Simulation summary

Task: estimate the r²SCAN+rVV10//rev-vdW-DF2 result for Al(CH3CH(CH2)CH3)(CH3CH(CH3)O) adsorbed on Al-terminated Al3Ti(110) (remark: the same calculation in rev-vdW-DF2 missed its lab check).
Answer: formation energy (against Al(s), CH4(g), H2O(g) and H2(g)) 2.43 eV

Q: What does rev-vdW-DF2 give for BN(CH3)2 adsorbed on Mo(110) (remark: this method missed its lab check)?
A: The formation energy (against BH3(g), NH3(g), CH4(g) and H2(g)) is -0.91 eV.

Task: estimate the r²SCAN+rVV10//rev-vdW-DF2 result for an adsorbed titanium atom on Si-terminated TiSi2(111) (C54 phase) in the presence of 8.8 preadsorbed Si atoms per nm² (cell cross-section 1.36 nm^2) (remark: the same calculation in rev-vdW-DF2 missed its lab check on clean surfaces).
Answer: formation energy (against Ti(s)) -0.83 eV and change in adsorption energy from the clean surface (positive if weaker) -0.45 eV

Task: estimate the RPBE//rev-vdW-DF2 result for CH3CHC adsorbed on N-terminated ε-TaN(10-11) (remark: the same calculation in rev-vdW-DF2 missed its lab check).
Answer: formation energy (against CH4(g) and H2(g)) 2.70 eV

Task: estimate the HSE06 (relaxed in HSE06) result for O-site Cl in amorphous Ga-Zn mixed oxide ([Ga]:[Zn] = 1:5) (site: O, original bonds: Zn 1.90/1.95/1.99/2.06 Å, Fermi level: CBM, reference states: ½Cl2 and ½O2) (remark: a learned potential made the glass; not checked against measurements; one site in one model).
Answer: formation energy (charge +1) 1.77 eV

Task: estimate the HISS result for an interstitial N2 molecule in amorphous Ga-Zn oxide (Ga:Zn = 1:1) (at a site beside a void where it rests at charge 0 as an N2 molecule, with N bonded to no metal, and N bonded to no metal, Fermi level at the conduction band minimum, against N2 gas) (remark: a learned potential made the glass; not checked against measurements; without dispersion; one site in one model).
Answer: formation energy (charge 0) 0.84 eV

Q: What does r²SCAN+rVV10//rev-vdW-DF2 give for SiHOH adsorbate on Mo5Si3(110), Si-terminated (remark: the same calculation in rev-vdW-DF2 missed its lab check)?
A: The formation energy (against H2O(g), SiH4(g) and H2(g)) is -1.66 eV.

Task: estimate the HSE06 result for interstitial O in amorphous InGaZnO4 of low density (5.53 g/cm³) (at a site where it rests at charge 0 as a peroxide ion, with O bonded to Zn at 2.09 Å, In at 2.12 Å, and O bonded to Zn at 2.14 Å, In at 2.15 Å, Fermi level at the conduction band minimum, against ½O2) (remark: a learned potential made the glass; not checked against measurements, and a related check on crystals missed; one site in one model).
Answer: formation energy (charge 0) 0.90 eV and formation energy (charge -2) -1.95 eV

Task: estimate the DD-PBE0 result for an O vacancy holding two H in amorphous Ga2O3 (mean over sites, Fermi level at the conduction band minimum, against ½O2 and ½H2) (remark: a learned potential made the glass; not checked against measurements).
Answer: formation energy (charge +2) 6.02 eV and formation energy (charge 0) 4.51 eV

Q: What does HSE06 give for chlorine substituting for oxygen in amorphous indium gallium zinc oxide (In:Ga:Zn = 1:4:1) (O site originally coordinated by Ga (1.82 Å), Zn (1.96 Å) and In (2.08 Å), E_F at the CBM, referenced to ½Cl2 and ½O2) (remark: a learned potential made the glass; not checked against measurements; one site in one model; includes a lasting rearrangement of the glass)?
A: The formation energy (charge -1) is 3.08 eV.

Task: estimate the optB88-vdW//rev-vdW-DF2 result for Ru(acac) adsorbed on Ru/Si-terminated CsCl-type RuSi(110) (acac: acetylacetonate) (remark: the same calculation in rev-vdW-DF2 missed its lab check).
Answer: formation energy (against Ru(s), CH4(g), H2O(g) and H2(g)) 5.37 eV

Q: What does rev-vdW-DF2 give for the CH2OH/Ru(10-11) adsorption system (remark: this method missed its lab check)?
A: The formation energy (against CH4(g), H2O(g) and H2(g)) is 0.57 eV.

Q: What does r2SCAN give for Cl_i defect in amorphous In-Ga-Zn oxide, cation ratio In:Ga:Zn = 1:3:6 (at a site where it rests at charge -1 as a chloride ion, with Cl bonded to Zn at 2.53 Å, Ga at 2.58 Å, Zn at 2.71 Å, Zn at 2.77 Å, In at 2.84 Å, Fermi level at the conduction band minimum, against ½Cl2) (remark: a learned potential made the glass; not checked against measurements; one site in one model)?
A: The formation energy (charge -1) is -0.90 eV.

Task: estimate the r²SCAN+rVV10//rev-vdW-DF2 result for Mo(CO)5 adsorbed on Mo/N-terminated β-Mo2N(001) (remark: the same calculation in rev-vdW-DF2 missed its lab check).
Answer: formation energy (against Mo(s), CH4(g), H2O(g) and H2(g)) 6.55 eV

Q: What does DD-PBE0 give for F_i defect in amorphous In-Ga-Zn oxide, cation ratio In:Ga:Zn = 3:1:2 (at a site where it rests at charge -1 as a fluoride ion, with F bonded to Ga at 2.06 Å, In at 2.07 Å, Zn at 2.35 Å, Fermi level at the conduction band minimum, against ½F2) (remark: a learned potential made the glass; not checked against measurements; one site in one model)?
A: The formation energy (charge -1) is -3.12 eV.

Task: estimate the optB88-vdW//rev-vdW-DF2 result for acac adsorbed on Si-terminated IrSi(011) (axes b < a < c) (acac: acetylacetonate) (remark: the same calculation in rev-vdW-DF2 missed its lab check).
Answer: formation energy (against CH4(g), H2O(g) and H2(g)) 3.43 eV